DFT results

## TiSiC2 (P-4m2, #115), neutral V_Si, 32-atom supercell
PBEsol+SOC results
remark: doubtful: the moment doesn't fit the electron count, so bands are partly filled on this k-mesh
total spin moment m_s of the cell: 2.299 Bohr magnetons
largest local spin magnetic moment μ_spin: 0.176 Bohr magnetons
maximum on-site orbital magnetic moment (absolute value): 0.000 Bohr magnetons

## SrB2PtO6 (R-3), Zn substituting for B, 1 in 8
HSE06 hybrid DFT results
ΔE_sub: 6.0 eV

## OsFeSrO6 (P312, #149)
HSEsol results
remark: doubtful
net spin moment: 0.0 μB/atom

## Tl3Ti4Ta (Cmmm, #65)
PET-OMat-S (machine-learned potential) results
Debye temperature (elastic): 239.4 K